Simulation summary

Task: estimate the r2SCAN+rVV10 result for intermetallic Mg₂Ag₅Sn (space group Pbam).
Answer: modulus of rigidity (G) 23 GPa and elastic modulus (E) 63 GPa